{"compound": "tetragonal Cs2PtCl4", "space_group": "No. 123", "system": "Cu-for-Pt substitution (CuPt), 1 out of 4", "method": "r2SCAN", "total spin magnetic moment of the cell [μB]": 1, "largest atomic spin magnetic moment [μB]": 0.555}
{"compound": "tetragonal AuAlS2", "space_group": "No. 84", "system": "neutral Al-site vacancy (VAl), 32-atom supercell", "method": "r2SCAN", "total spin magnetic moment of the cell [μB]": 3, "largest atomic spin magnetic moment [μB]": 0.402}
{"compound": "cubic CrFeSi", "space_group": "No. 216", "system": "Bi-for-Si substitution (BiSi), 1 out of 16", "method": "vdW-DF-cx", "remark": "doubtful: the moment doesn't fit the electron count, so bands are partly filled on this k-mesh", "total spin magnetic moment of the cell [μB]": 0.629, "largest atomic spin magnetic moment [μB]": 0.071}
{"compound": "ZnSe", "system": "Ni-for-Zn substitution (NiZn), 25% Ni-doped", "method": "PBEsol", "remark": "doubtful: the moment doesn't fit the electron count, so bands are partly filled on this k-mesh", "total spin magnetic moment of the cell [μB]": 1.76, "largest atomic spin magnetic moment [μB]": 1.043}
{"compound": "ζ-Nb2O5", "system": "Re-for-Nb substitution (ReNb), 1 out of 8", "method": "r2SCAN", "total spin magnetic moment of the cell [μB]": 2}
{"compound": "In8P7Sb", "space_group": "R3m", "system": "neutral In vacancy (site 7 of 8), 48-atom cell", "method": "PBEsol", "remark": "doubtful", "total spin magnetic moment of the cell [μB]": 0.446, "largest atomic spin magnetic moment [μB]": 0.051}
{"compound": "orthorhombic Cs5Nb2S4Br9", "space_group": "No. 71", "system": "neutral Nb-site vacancy (VNb), 40-atom supercell", "method": "vdW-DF2", "total spin magnetic moment of the cell [μB]": 1.01, "largest atomic spin magnetic moment [μB]": 0.320}
{"compound": "monoclinic CsAgSiAs2", "space_group": "No. 12", "system": "neutral Ag-site vacancy (VAg), 30-atom supercell", "method": "SCAN", "remark": "doubtful", "total spin magnetic moment of the cell [μB]": 0.913}
{"compound": "wurtzite-derived BeSiN2", "system": "Mn-for-Si substitution (MnSi), 1 out of 8", "method": "PBEsol", "remark": "doubtful: the cell isn't fully relaxed", "total spin magnetic moment of the cell [μB]": 3, "largest atomic spin magnetic moment [μB]": 2.330}
{"compound": "orthorhombic FeIr3Ag2Rh10", "space_group": "No. 25", "system": "short dopant–dopant distance", "method": "BEEF-vdW", "remark": "doubtful", "total spin magnetic moment of the cell [μB]": 3.808}
{"compound": "tetragonal Ca2YCu2", "space_group": "No. 127", "system": "Mn-for-Cu substitution (MnCu), 1 out of 12", "method": "HSE06", "remark": "doubtful", "total spin magnetic moment of the cell [μB]": 4.388}
{"compound": "monoclinic HPbSeBr", "space_group": "No. 12", "system": "Te-for-Br substitution (TeBr), 1 out of 6", "method": "r²SCAN+rVV10", "total spin magnetic moment of the cell [μB]": 1, "largest atomic spin magnetic moment [μB]": 0.367}
{"compound": "monoclinic Sr2GdNbO6", "space_group": "No. 14", "system": "Y-for-Sr substitution (YSr), 25% Y-doped", "method": "MS0", "remark": "doubtful", "total spin magnetic moment of the cell [μB]": 13}
{"compound": "Sc7CoBr12", "space_group": "R-3", "system": "Hf substituting for Sc (next to 5 Br and 1 Co), 14.3% Hf", "method": "PBEsol+U", "total spin magnetic moment of the cell [μB]": 1.001, "largest atomic spin magnetic moment [μB]": 0.728}
{"compound": "monoclinic Al7P4As3", "space_group": "No. 8", "system": "neutral Al-site vacancy (VAl) (site 4 of 7), 42-atom supercell", "method": "vdW-DF2", "total spin magnetic moment of the cell [μB]": 2.988, "largest atomic spin magnetic moment [μB]": 0.269}
{"compound": "MgV2O5", "space_group": "Cmcm", "system": "Cd substituting for V, 12.5% Cd", "method": "AM05", "total spin magnetic moment of the cell [μB]": 5, "largest atomic spin magnetic moment [μB]": 0.886}
{"compound": "monoclinic CaGa4O7", "space_group": "No. 15", "system": "Pb-for-Ga substitution (PbGa) (site 2 of 2), 1 out of 8", "method": "OFR2", "total spin magnetic moment of the cell [μB]": 0.944, "largest atomic spin magnetic moment [μB]": 0.186}
{"compound": "HfS3", "space_group": "P21/m", "system": "Li substituting for Hf, 1 in 8", "method": "TM", "total spin magnetic moment of the cell [μB]": 1, "largest atomic spin magnetic moment [μB]": 0.174}
{"compound": "MgSiO3 perovskite", "system": "As-for-O substitution (AsO) (4-fold site), 1 out of 24", "method": "r2SCAN", "total spin magnetic moment of the cell [μB]": 1, "largest atomic spin magnetic moment [μB]": 0.343}
{"compound": "AlSiCN", "space_group": "P3m1", "system": "Bi substituting for Si, 1 in 18", "method": "LDA", "total spin magnetic moment of the cell [μB]": 0.926, "largest atomic spin magnetic moment [μB]": 0.147}
{"compound": "tetragonal RbMgSb", "space_group": "No. 129", "system": "neutral Sb-site vacancy (VSb), 48-atom supercell", "method": "PBEsol", "remark": "doubtful", "total spin magnetic moment of the cell [μB]": 0.483, "largest atomic spin magnetic moment [μB]": 0.023}
{"compound": "scheelite CaWO4", "system": "Sc-for-W substitution (ScW), 1 out of 8", "method": "r²SCAN+D3(BJ)", "total spin magnetic moment of the cell [μB]": 3, "largest atomic spin magnetic moment [μB]": 0.608}
{"compound": "triclinic InGa7Se5S3", "space_group": "No. 1", "system": "Br-for-S substitution (BrS) (site 3 of 3), 1 out of 6", "method": "vdW-DF2", "remark": "doubtful: the moment doesn't fit the electron count, so bands are partly filled on this k-mesh", "total spin magnetic moment of the cell [μB]": 0.767, "largest atomic spin magnetic moment [μB]": 0.092}
{"compound": "monoclinic La2TaNbO8", "space_group": "No. 5", "system": "N-for-O substitution (NO) (site 1 of 4), 1 out of 16", "method": "SCAN", "total spin magnetic moment of the cell [μB]": 1, "largest atomic spin magnetic moment [μB]": 0.534}
{"compound": "tetragonal Y2ScAlN4", "space_group": "No. 82", "system": "Ge-for-Al substitution (GeAl), 1 out of 4", "method": "SCAN", "remark": "doubtful: the moment doesn't fit the electron count, so bands are partly filled on this k-mesh", "total spin magnetic moment of the cell [μB]": 0.688, "largest atomic spin magnetic moment [μB]": 0.067}
{"compound": "orthorhombic Fe6PdNi5", "space_group": "No. 65", "system": "neutral O interstitial defect (O_i), 36-atom supercell", "method": "PBEsol", "remark": "doubtful", "total spin magnetic moment of the cell [μB]": 57.76}
{"compound": "tetragonal MnPd12Au3", "space_group": "No. 123", "system": "Co-for-Pd substitution (CoPd) (site 5 of 5), 1 out of 24", "method": "r2SCAN", "remark": "doubtful", "total spin magnetic moment of the cell [μB]": 15.25}
{"compound": "Cd3InAlO6", "space_group": "R3m", "system": "neutral Cd vacancy (site 1 of 3), 33-atom cell", "method": "r2SCAN", "total spin magnetic moment of the cell [μB]": 2, "largest atomic spin magnetic moment [μB]": 0.475}
{"compound": "trigonal HfZrPtS6", "space_group": "No. 156", "system": "neutral S-site vacancy (VS) (site 3 of 6), 36-atom supercell", "method": "rVV10", "remark": "doubtful: the cell isn't fully relaxed", "total spin magnetic moment of the cell [μB]": 1.139, "largest atomic spin magnetic moment [μB]": 0.121}
{"compound": "RbMo3S3", "space_group": "P63/m", "system": "Mn substituting for Mo, 8.33% Mn", "method": "PBEsol", "remark": "doubtful", "total spin magnetic moment of the cell [μB]": 0.353, "largest atomic spin magnetic moment [μB]": 0.810}
{"compound": "tetragonal LiBr", "space_group": "No. 136", "system": "Te-for-Br substitution (TeBr), 1 out of 16", "method": "BEEF-vdW", "total spin magnetic moment of the cell [μB]": 0.999, "largest atomic spin magnetic moment [μB]": 0.433}
{"compound": "tetragonal CrNi8", "space_group": "No. 139", "system": "Zn-for-Ni substitution (ZnNi) (next to 1 Cr and 11 Ni), 1 out of 24", "method": "PBEsol", "remark": "doubtful", "total spin magnetic moment of the cell [μB]": 0.974}